Within rev-vdW-DF2, SiCl* + H* → HCl* + Si* on the mixed nickel–silicon-terminated (111) surface of NiSi (remark: this method missed its lab check) is found to have an activation barrier with respect to the separately adsorbed reactants of 1.69 eV.
A C atom (in C2H5S; bonded to 2 H, C and S) of the adsorbed product of the step OH* + EtSH → SEt* + H2O on hydroxylated β-Ga₂O₃(010) surface with 5.8 terminal and 5.8 bridging OH groups per nm² (0.73 nm⁻² coverage) was studied in HSE06 ΔSCF on r2SCAN+rVV10 geometries (remark: its lab check passed, but had no case like this; the product may have lower forms), where its C 1s core ionization energy (relative to the vacuum level of the surface with no adsorbate, calibrated using one experimental peak) equals 290.23 eV.
a layer of F adatoms on tetragonal MoSi₂(110) with Mo/Si termination (in-plane cell area 1.25 nm²) was studied in harmonic free energies on r2SCAN+rVV10//rev-vdW-DF2 (remark: not checked against measurements; rough, and ignores reactions; a lower bound, as no denser layer was counted), where its equilibrium coverage at 200 °C and 10 Pa F₂ equals 16.8 per nm², its equilibrium coverage at 300 °C and 10 Pa F₂ equals 16.8 per nm² and its equilibrium coverage at 400 °C and 10 Pa F₂ equals 16.8 per nm².
Within harmonic transition-state theory on r2SCAN+rVV10//rev-vdW-DF2, the NbCl₅* + SiI₃* → NbCl₄* + SiClI₃* step on the (101̄2) surface of NbSi₂ with Si termination (remark: the same calculation in rev-vdW-DF2 missed its lab check on barriers; a lower path, on which other bonds change too, may exist; further bonds break past the saddle) is found to have a log10 of the forward rate constant in s⁻¹ at 200 °C, per site at unit coverages of 0.2, a log10 of the forward rate constant in s⁻¹ at 300 °C, per site at unit coverages of 2.3, a log10 of the forward rate constant in s⁻¹ at 400 °C, per site at unit coverages of 3.8 and a 300 °C reverse rate constant per site at unit coverages, log10(k/s⁻¹) of 7.8.
A surface N atom (bonded to 2 H and Si, and to Al of the adsorbate; donating an H bond to N; level with the adsorbate-free surface's top heavy atom) beside intact adsorbed AlHMe2 on NH₂- and NH-covered beta-phase Si₃N₄(0001) (6.0 and 6.0 per nm², respectively) (0.67 nm⁻² coverage) was studied in r2SCAN ΔSCF on r2SCAN+rVV10 geometries (remark: its lab check passed, but had no case like this), where its N 1s core ionization energy (relative to the vacuum level of the surface with no adsorbate, calibrated using one experimental peak) equals 402.85 eV, its N 1s relative binding energy (substrate line set to zero) equals 2.43 eV, its initial-state contribution to the N 1s core-level shift relative to the substrate peak equals 1.65 eV and its N 1s XPS shift due to final-state effects, measured from the substrate's own peak equals 0.78 eV.
Within r2SCAN, an O atom (neighbours Ga at 1.83 Å (which has 4 O), Ga at 1.90 Å (3 O), Zn at 1.93 Å (4 O); 3.5 Å from the defect) at an O vacancy holding one H (charge -1; as H on metal; the missing O was bonded to 2 Ga and 1 Zn; nearest metals Zn at 1.6 Å, Ga at 1.8 Å, Ga at 1.9 Å, Zn at 3.2 Å and In at 3.3 Å) in amorphous InGaZnO4 (remark: not checked against measurements; a learned potential made the glass; it may ionize in a larger cell; metals trap two of the electrons, and in HSE06 such forms are almost never as stable as charge +1; without the cell's charged background, about 0.2 eV higher per unit of positive charge; with the core hole its sign may differ) is found to have a ΔEB(O 1s, initial state) with respect to the pristine-film O average of -0.20 eV and an initial-state O 1s core-level binding energy shift relative to the same atom in the defect-free structure of -0.33 eV.
Interstitial Cl in zinc-blende BP in F-43m (in the growth that favours it most, with chemical potentials relative to the elements of -1.2 eV for Cl) was studied in r2SCAN with HSE06 band edges (remark: a lower state may be missing; not checked against measurements), where its formation energy (charge +1, Fermi level at VBM) equals 7.83 eV, its formation energy (charge 0, Fermi level at VBM) equals 9.21 eV and its formation energy (EF = Eg/2) equals 8.81 eV.
an excess oxygen atom in a-Ta₃₆Si₁₄N₅₀ (in one cell, at the most stable site, with nearby atoms Si 1.66, Ta 1.99, Ta 2.14 Å away) was studied in r2SCAN (remark: a learned potential made the glass), where its q_Bader(O) equals -1.41 e, its approximate V̄_O per atom equals -0.7 Å^3 and its greatest distance moved by a host atom (one of the nitrogen atoms) equals 0.85 Å.